First-principles data

When Li7Sn2 [Cmmm] is calculated with r²SCAN, the shear modulus is 26 GPa and the Young's modulus is 61 GPa.
We ran r2SCAN with independent particles and HSE06's gap, at long wavelengths on lithium metaborate [P2_12_12_1] (gap: HSE06, wavelength: 193, thickness: 500) and found that its long-wave refractive index by independent particles is 1.64 and its long-wave birefringence by independent particles is 0.004.
When SrTi2N2Br4 [P2_1/m] is calculated with r2SCAN+rVV10, the computed band gap is 0.81 eV.
When Dy2CoRuO6 [P2_1/c] (element: Co) is calculated with PBEsol+U+V, the mean U by linear response is 8.11 eV, the mean V to the ligands by linear response is 0.83 eV and the d share of the valence-band top by PBEsol+U+V is 31 %.